DFT results

Pb4SSe2Te in R3m, rhombohedral, biaxial ε_∥ = -1.5%, (11-20) plane by r2SCANh -> calculated E_g 0.92 eV